Computed values

With HSE, we obtain for RbCu2SiS2F3 (P-4) a calculated minimum direct band gap of 2.40 eV, a calculated SOC-corrected band gap of 2.02 eV, a mass density of 2.67 g/cm³ and an energy above the convex hull of competing phases of 87 meV atom⁻¹. With r2SCANh, we obtain for MgGeTe2 (P3m1) a formation energy per atom of -0.49 eV per atom. Calculations on the holmium niobium oxide HoNbO3 (Ima2) with r²SCAN yield a mass density of 8.13 g/cm³. Calculations on Nb2MoBe2C4 (R-3m) with r²SCAN yield a formation energy per atom of -0.31 eV per atom. Calculations on the vanadium boride VB3 (R-3m) (spin-orbit: if heavy) with r²SCAN yield an Allen-Dynes logarithmic average frequency ω_ln (r2SCAN, any SOC correction included) of 43.6 meV, a clean-limit London penetration depth (r2SCAN, with any spin-orbit correction) of 67 nm, an intrinsic coherence length ξ_0 (r²SCAN, SOC-corrected where applicable) of 61 nm, a r2SCAN Fermi-surface spread of the superconducting gap Δ_k, including any spin-orbit correction of 55 % and a product λ⟨ω²⟩ of EPC constant and mean square phonon frequency in r2SCAN, with any SOC correction of 1775 meV². Calculations on the copper cobalt indium selenide CuCo4InSe8 (F-43m) with r²SCAN (remark: without LO-TO splitting) yield a highest phonon wavenumber at q = 0 (without LO–TO splitting) of 293 cm⁻¹. Calculations on the lanthanum indium tungsten oxide LaInW2O8 (I-4) with r2SCAN with independent particles and HSE06's gap, where absorption reaches 1 per μm (remark: by direct transitions alone, 0.20 eV above the indirect gap) yield a photon energy at which the absorption coefficient reaches 1 μm⁻¹ of 2.57 eV. Calculations on the (3 1 1) face of OsIrAl2 intermetallic (Fm-3m) with r²SCAN yield a work function φ of 4.59 eV. Calculations on the ordered Ca2Ge0.5Si0.5 (1 0 0) surface (Cmmm) with r²SCAN yield a work function φ of 2.46 eV. With r²SCAN, we obtain for the (201) surface of Li6BeO4 (Pmmn) a surface formation energy of 0.71 J/m². With r2SCAN+rVV10, we obtain for KAu3SnSi2Te6 (P312) a formation energy per atom of -0.20 eV per atom. Calculations on the nickel zirconium sulfide Ni6Zr7S14 (P3) with r²SCAN yield a compression modulus of 105 GPa. Calculations on the nickel boride Ni3B (R-3c) with GGA-PBEsol yield a mass density of 7.98 g/cm³, an energy above the convex hull of competing phases of 190 meV atom⁻¹ and a total density of states (TDOS) at E_F of 0.40 per eV per atom. Experimentally, Ni3B (Pnma) has a density of 8.17 g/cm³ (298 K). Calculations on CsGaS2-mC16 with r2SCAN+rVV10 yield a mass density of 3.67 g/cm³, an energy above the convex hull of competing phases of 26 meV atom⁻¹ and a cohesive energy per atom of 3.75 eV per atom. With r2SCAN+rVV10, we obtain for TlSbSe2 (P21/c) a formation energy per atom of -0.38 eV per atom. With r2SCAN+rVV10, we obtain for the (0001) surface of WS2 (P63/mmc) a surface formation energy of 0.19 J/m².